{"formula": "tetragonal Mg2Tl3As3", "sg": "P4mm, No. 99", "xc": "GGA-PBEsol", "remark": "doubtful", "electronic DOS in a window of about ±0.2 eV centered on the Fermi energy [states/eV per atom]": 0.367}
{"formula": "orthorhombic SnHgSeTe", "sg": "Pmm2, No. 25", "case": "uniaxially strained by -3% along [001], zero transverse strain", "xc": "WC", "electronic DOS in a window of about ±0.2 eV centered on the Fermi energy [states/eV per atom]": 0.217, "average v_F [10⁵ m/s]": 6.771}
{"formula": "trigonal CrMoN2", "sg": "P-3m1, No. 164", "case": "+3% (0001) biaxial strain, out-of-plane dimension fixed", "xc": "GGA-PBE", "remark": "doubtful", "electronic DOS in a window of about ±0.2 eV centered on the Fermi energy [states/eV per atom]": 0.749, "average v_F [10⁵ m/s]": 3.973, "strain energy per atom [meV/atom]": 36.17, "mean in-plane stress σ_∥ (positive = tensile) [GPa]": 19.68}
{"formula": "trigonal ordered Si1.5Sn0.5C", "sg": "P3m1, No. 156", "xc": "GGA-PBE", "electronic DOS in a window of about ±0.2 eV centered on the Fermi energy [states/eV per atom]": 0.081}
{"formula": "zinc-blende GaBi", "sg": "F-43m", "case": "-1.6% uniaxial strain along [001]", "xc": "WC", "remark": "doubtful: the k-mesh, or the interpolation on it, may be too coarse", "electronic DOS in a window of about ±0.2 eV centered on the Fermi energy [states/eV per atom]": 0.117}
{"formula": "monoclinic Ag3Cu2NiSn2", "sg": "Pm, No. 6", "case": "(001) plane strained biaxially by +1.5%", "xc": "GGA-PBEsol", "electronic DOS in a window of about ±0.2 eV centered on the Fermi energy [states/eV per atom]": 0.354, "strain energy per atom [meV/atom]": 3.246, "mean in-plane stress σ_∥ (positive = tensile) [GPa]": 2.250}
{"formula": "orthorhombic PtSn4", "sg": "Ccce, No. 68", "xc": "GGA-PBE", "electronic DOS in a window of about ±0.2 eV centered on the Fermi energy [states/eV per atom]": 0.340}
{"formula": "Hf5Co4Ni", "sg": "P4/mmm", "case": "+2% biaxial strain in the (001) plane", "xc": "GGA-PBEsol", "electronic DOS in a window of about ±0.2 eV centered on the Fermi energy [states/eV per atom]": 1.002, "maximum site-projected spin moment [Bohr magnetons]": 0.000, "mean in-plane stress σ_∥ (positive = tensile) [GPa]": 5.283}
{"formula": "orthorhombic HfTiCSi", "sg": "Pmn21, No. 31", "case": "(001) plane strained biaxially by +2.4%", "xc": "GGA-PBE", "electronic DOS in a window of about ±0.2 eV centered on the Fermi energy [states/eV per atom]": 0.389}
{"formula": "orthorhombic FeNi7", "sg": "Cmmm, No. 65", "case": "+2.4% [001] uniaxial strain", "xc": "GGA-PBEsol", "electronic DOS in a window of about ±0.2 eV centered on the Fermi energy [states/eV per atom]": 1.282, "spin polarisation near the Fermi level [%]": -72.68, "maximum site-projected spin moment [Bohr magnetons]": 2.756, "strain energy per atom [meV/atom]": 4.779, "uniaxial stress (tension positive) [GPa]": 5.804}
{"formula": "monoclinic ScMo2Cr", "sg": "P2/m, No. 10", "xc": "r²SCAN", "electronic DOS in a window of about ±0.2 eV centered on the Fermi energy [states/eV per atom]": 0.956, "average v_F [10⁵ m/s]": 3.748}
{"formula": "rhombohedral Tl4AsF", "sg": "R-3m, No. 166", "xc": "GGA-PBE", "remark": "doubtful", "electronic DOS in a window of about ±0.2 eV centered on the Fermi energy [states/eV per atom]": 0.321}
{"formula": "TaWSe3Te", "sg": "P3m1", "case": "+2% uniaxial strain along [1-100], other dimensions held", "xc": "rev-vdW-DF2", "electronic DOS in a window of about ±0.2 eV centered on the Fermi energy [states/eV per atom]": 0.562, "strain energy per atom [meV/atom]": 3.644, "uniaxial stress (tension positive) [GPa]": 2.820}
{"formula": "orthorhombic selenium (Se)", "sg": "Pmma, No. 51", "case": "(010) plane strained biaxially by -0.75%", "xc": "GGA-PBEsol", "electronic DOS in a window of about ±0.2 eV centered on the Fermi energy [states/eV per atom]": 0.482, "mean in-plane stress σ_∥ (positive = tensile) [GPa]": -1.018}
{"formula": "Ru2Cu3", "sg": "R-3m", "case": "-1% biaxial strain in the (0001) plane", "xc": "GGA-PBEsol", "electronic DOS in a window of about ±0.2 eV centered on the Fermi energy [states/eV per atom]": 0.765, "strain energy per atom [meV/atom]": 3.826, "mean in-plane stress σ_∥ (positive = tensile) [GPa]": -4.921}
{"formula": "monoclinic ZrPtSe2Te2", "sg": "P2/m, No. 10", "xc": "r²SCAN+rVV10", "electronic DOS in a window of about ±0.2 eV centered on the Fermi energy [states/eV per atom]": 0.266}